Simulation summary

When Mo$_{2}$La$_{2}$C$_{3}$ (space group C2/m) is calculated with AM05, the DOS within ~0.2 eV of E$_{F}$ is 0.415 states/eV per atom.
When CuAuSr$_{2}$P$_{2}$ (space group P-6m2) is calculated with PBEsol, the DOS within ~0.2 eV of E$_{F}$ is 0.188 states/eV per atom, the modulus of rigidity (Hill average) is 42.95 GPa, the E$_{Hill}$ is 107.8 GPa, the elastic stiffness c11 is 158.8 GPa, the elastic stiffness c12 is 56.75 GPa and the elastic stiffness c13 is 40.95 GPa.
We ran r2SCAN on CoRu$_{3}$MoTi$_{3}$ (space group P4mm) and found that its DOS within ~0.2 eV of E$_{F}$ is 0.408 states/eV per atom, its spin polarisation in the vicinity of the Fermi level is 11.60 % and its largest single-site spin moment (m$_{max}$) is 1.681 μB.
We ran r2SCAN on Al$_{2}$Co$_{3}$ (space group R-3m) (uniaxial strain ∥ [0001]: +1.6%, transverse dimensions constant) and found that its DOS within ~0.2 eV of E$_{F}$ is 0.620 states/eV per atom, its spin polarisation in the vicinity of the Fermi level is -38.92 %, its largest single-site spin moment (m$_{max}$) is 1.285 μB, its strain energy is 2.874 meV atom⁻¹ and its uniaxial stress (tension positive) is 4.428 GPa.
When LaGdNi4Ga2 (space group P-6m2) (at 4 GPa) is calculated with r2SCAN, the DOS within ~0.2 eV of E$_{F}$ is 0.548 states/eV per atom, the spin polarisation in the vicinity of the Fermi level is 2.56 % and the largest single-site spin moment (m$_{max}$) is 6.828 μB.
When Pd$_{4}$Sr$_{2}$As$_{3}$ (space group I-4m2) (external pressure of 2 GPa) is calculated with r2SCAN, the DOS within ~0.2 eV of E$_{F}$ is 0.403 states/eV per atom.
We ran vdW-DF2 on La$_{3}$MgO (space group Pm-3m) (external pressure of 2 GPa) and found that its DOS within ~0.2 eV of E$_{F}$ is 0.856 states/eV per atom.
When ZnCuAgY$_{3}$Al$_{3}$ (space group P-6) (constrained to the Mg$_{3}$Y$_{3}$AgCuZn lattice) is calculated with r2SCAN, the DOS within ~0.2 eV of E$_{F}$ is 0.463 states/eV per atom.